Simulation summary

DFT-PBEsol predicts that Sr2FeCrSe6 in Fm-3m has a net magnetization of 0.6 Bohr magnetons per atom.
DFT-PBEsol predicts that Ta2Fe3Al in P4/mmm has a net magnetization of 0.2 Bohr magnetons per atom.
hybrid DFT (HSE06) predicts that Fe3Pt2Ni in C2/m (P = 3 GPa) has a net magnetization of 1.9 Bohr magnetons per atom.
BEEF-vdW predicts that Co3Pt in I4/mmm (-4.5% uniaxial strain parallel to [001]) has a net magnetization of 1.4 Bohr magnetons per atom.
SOGGA11 gives C2CuN2Se2 in C2/m (P = 1 GPa) (remark: doubtful) a net magnetization of 0.0 Bohr magnetons per atom.
SCAN+rVV10 predicts that Mn4Rh4CoIr3Si4 in P-43m has a net magnetization of 1.2 Bohr magnetons per atom.
DFT (LDA) gives FeAg3 in Pm-3m (remark: not the ground state) a net magnetization of 0.7 Bohr magnetons per atom.
r²SCAN+rVV10 gives Co2Pd2Ni3 in Cm a net magnetization of 1.0 Bohr magnetons per atom.